DFT results

When Ta8CoTe (P4/nmm) is calculated with r2SCAN+rVV10, the maximum magnetic moment on an individual atom is 1.44 Bohr magnetons, the μ0M is 0.08 T, the Fermi-level spin polarization magnitude is 4 % and the energy of the lowest non-ferromagnetic order relative to the ferromagnetic state is 0.2 meV per magnetic atom.